Compound & Space group & Case & Method & Remark & Theoretical bandgap energy [eV] & observed \\
\hline
monoclinic C6H14Cl4CoAs2 & #14 & - & rVV10 & - & 1.14 & - \\
VCu & P4/mmm & - & optPBE-vdW & - & 0.00 & - \\
triclinic As2SO2 & #1 & P1 configuration, 44% heteroatomic pairs & HSE06+D3 & - & 3.72 & - \\
CdGeO3 & R-3c & on the lattice of ZnGeO3 & r²SCAN+D3(BJ) & - & 2.66 & - \\
tetragonal HfSrO3 & #140 & under 3 GPa pressure & HSE06 & - & 5.72 & HfSrO3 (cubic perovskite, Pm-3m) at ambient pressure: band gap = 6.1 eV \\
Ta2S5 & C2/c & - & r²SCAN0 & - & 1.74 & - \\
trigonal barium bismuth oxide BaBi2O6 & #162 & - & HISS & - & 3.45 & optical gap = 2.6 eV (diffuse reflectance) \\
tetragonal barium cadmium fluoride Ba2CdF6 & #139 & in the Ba2MgF6 lattice & HSE06 & - & 5.55 & - \\
rhombohedral NbSeSH & #160 & -4.5% strain along the [11-20] axis, no transverse cell relaxation & HSE06+D3 & - & 2.09 & - \\
tetragonal zirconium iron silicide ZrFeSi & #129 & - & HSE06 & - & 0.00 & - \\
FeCo2Pb & Fm-3m & - & HISS & - & 0.00 & - \\
monoclinic platinum vanadium molybdenum sulfide PtVMoS6 & #8 & - & HSE06 & - & 0.00 & - \\
tetragonal intermetallic Hf3Ga2 & #127 & +3% biaxial strain parallel to (001) & HSE06 & - & 0.00 & - \\
rhombohedral lead telluride Pb3Te4 & #166 & - & LDA & - & 0.00 & - \\
monoclinic C3H9ClSi & #11 & - & M08-SO & - & 9.11 & - \\
triclinic ordered Ga0.375Al0.625N & #1 & P1 configuration, 50% heteroatomic pairs & PBE0@PBE & - & 5.32 & - \\
tetragonal InB4PSb4 & #82 & - & GW (G0W0 from HSE06) & - & 1.32 & - \\
monoclinic ordered NbReS3.5Te0.5 & #6 & +1.5% strain along the [010] axis, no transverse cell relaxation & HSE06+D3 & - & 0.95 & - \\
monoclinic C6H4ClNO & #4 & +2% biaxial strain parallel to (100) & DD-r²SCANH & - & 3.56 & - \\
delafossite CuYO2 & #166 & +1% biaxial strain parallel to (0001) & B3LYP & - & 4.52 & unstrained CuYO2 (phase not stated): optical gap = 3.5 eV \\
PtC2O4 & P21/c & - & LDA & - & 1.04 & - \\
NiGe2F6 & C2/m & - & evGW0@r²SCAN & - & 7.05 & - \\
TaW7 & C2/m & -1.6% uniaxial strain along [100] & HSE06 & - & 0.00 & - \\
trigonal chromium titanium tungsten nitride Cr2TiW2N5 & #156 & +2% biaxial strain parallel to (0001) & HSE06 & doubtful & 0.00 & - \\